Simulation summary

Task: estimate the ωB97X-D3(BJ) result for gaseous TeOBr2 (name: dibromooxotellurium).
Answer: Te–O interatomic distance 1.765 angstrom, distance between the central Te atom and a coordinating Br atom 2.476 angstrom, angle Br-Te-Br 96 ° and Br–Te–O valence angle 104 °